Calculated properties

## Co₂Cu₇ (No. 162)
SevenNet-l3i5 (machine-learned potential) results
compression modulus: 192 GPa

## BaCa₂NP (No. 123)
SevenNet-l3i5 (machine-learned potential) results
compression modulus: 50 GPa

## Ca₂Au₃Ga (No. 166)
PBEsol results
compression modulus: 87 GPa

## Fe₂Co₇Pd₃ (No. 8)
EAM (force field) results
compression modulus: 171 GPa

## Cs2HfClBr5 (I4mm)
PBEsol results
compression modulus: 11 GPa

## CuInSn (F-43m)
LDA results
compression modulus: 78 GPa

## Hf₂InN (No. 160)
PET-OMAD-S (machine-learned potential) results
compression modulus: 140 GPa

## PtCo₅Al₆ (No. 65)
r²SCAN results
remark: doubtful
compression modulus: 183 GPa

## TaAu3 (Pmmn), on the lattice of ZrAu3
PBEsol results
compression modulus: 155 GPa

## C₈H₆Te₂ (No. 14)
r2SCAN+D3(BJ) results
compression modulus: 11 GPa

## TiNiCu₄Al₂ (No. 47)
SevenNet-0 (machine-learned potential) results
remark: doubtful: it relaxed to a cell whose proportions differ from the given one's by over 8%
compression modulus: 135 GPa

## V₄C₂InSn (No. 187)
MACE-MPA-0 (machine-learned potential) results
compression modulus: 136 GPa

## Mn₂PtNi₉ (No. 123)
MACE-MPA-0 (machine-learned potential) results
compression modulus: 194 GPa

## HfNbCoSi2 (C2/m)
PET-OMat-S (machine-learned potential) results
compression modulus: 181 GPa

## ZnHg₂S₂Se (No. 36)
PET-OMat-S (machine-learned potential) results
compression modulus: 51 GPa

## Hg2GeSe4 (I-42m)
PET-OMAD-S (machine-learned potential) results
compression modulus: 27 GPa